First-principles data

Formula	Space group	Case	Method	Remark	Result
bixbyite In₂O₃	-	In-site Y (YIn), In site with C2 symmetry, charge state +2, free-carrier scattering neglected, defect concentration 1 × 10²⁰ cm⁻³	PBEsol (partly with r2SCAN force constants) + T-matrix and Boltzmann transport	the same calculation in r2SCAN missed its lab check on dopants that give free carriers; the defect's scattering is probably a little low	phonon heat conductivity at a temperature of 200 K 16.6 W m-1 K-1; phonon heat conductivity at a temperature of 400 K 8.12 W m-1 K-1; phonon heat conductivity at a temperature of 600 K 5.61 W m-1 K-1
CF₂ on unterminated Si(111)-(2×2) adatom/rest-atom surface	-	undissociated, 0.65 molecules/nm²	r2SCAN+rVV10	the gap nearly closes, so it's sensitive to the cell and method; at best metastable, as a reacted form is lower in r2SCAN+rVV10; some Bader basins are ill defined	net QTAIM charge of the adsorbate -0.79 e
single Hf adatom at a close-packed step of Pt(100)	-	-	transition-state theory on PBEsol with r2SCAN+rVV10's prefactor	the same calculation in r2SCAN+rVV10 missed its lab check on barriers; the adatom is metastable, as it's lower once it enters or rearranges the surface	ledge-diffusion hop rate per path along the step bottom at 25 °C 0.0034 s⁻¹; ledge-diffusion hop rate per path along the step bottom at 100 °C 3.5 s⁻¹; ledge-diffusion hop rate per path along the step bottom at 250 °C 9300 s⁻¹; ledge-diffusion hop rate per path along the step bottom at 400 °C 740000 s⁻¹
amorphous oxide with a metal composition of In:Ga:Zn = 2:1:3	-	O atom (bonded to 1 In and 3 Zn at 1.94 to 2.19 Å), defect-free, melt-quenched sample 6	r2SCAN	such values missed their lab check; a learned potential made the glass	¹⁷O quadrupole coupling constant (C_Q) 1.20 MHz; electric field gradient asymmetry parameter 0.46
bilayer of HfSSe (Se-Hf-S from the bottom) on GaSe sliding from AbbA BaC to AbbA CbA stacking	-	atomic planes listed from the bottom, A/B/C for anions, layers strained to share one in-plane unit cell	r2SCAN+rVV10	not checked against measurements	lattice parameter 3.720 angstrom; GaSe layer biaxial strain -0.84 %; in-plane strain of the HfSSe layer (Se-Hf-S from the bottom), biaxial 0.89 %; unsigned potential step across a free-standing HfSSe layer on this lattice 0.071 V; change in the electrostatic potential jump, upper minus lower vacuum -44.0 mV; reversible 2D polarisation P_⊥ (half the absolute change in perpendicular dipole moment per unit area) 0.195 pC/m
V_O near the a-SiO₂/β-Ga₂O₃(010) interface	-	z = 3.1 Å into a-SiO₂ (z = 0 at interface 1), bonding neighbors: 2 Si	HSE06	one site in one model; a metastable level; a nearby site is lower; a lower state of another sort isn't counted; this method missed its lab check	vertical level above valence band of β-Ga2O3 (charge +1 to 0) 3.20 eV; ionic relaxation energy in charge state 0 after a vertical transition from charge state +1 2.07 eV; total mass-weighted displacement, +1/0 2.5 amu^½ Å
o-HfO₂	Pca2₁	C–Si defect pair (CO–SiHf), charge -1, spin 1/2, on the O site with 4 Hf at a mean 2.18 Å, about C1 symmetry, nucleus: Hf with 6 O at 2.04 to 2.25 Å and 1 C at 2.32 Å, 2.32 Å from the atom with the most spin	r2SCAN on HSE06 geometries	this charge is never the stable one; the electron may be partly the host's own; the isotropic part lacks core polarization	isotropic hyperfine coupling constant of ¹⁷⁷Hf 34.5 MHz; ¹⁷⁷Hf dipolar HFC A_dip (A∥ = A_iso + 2A_dip) 5.50 MHz
O_2Ge≡Si• near the interface of SiO₂ on Ge(001)	-	1.1 Å into the amorphous SiO2 from interface 2, total charge 0, reaction: Si• + HCl → Si-Cl + H	r2SCAN+rVV10	one path at one site in one model; the products have a lower arrangement; not checked against measurements	relative energy of the final state (zero: separated neutral dangling bond and HCl gas molecule) 0.16 eV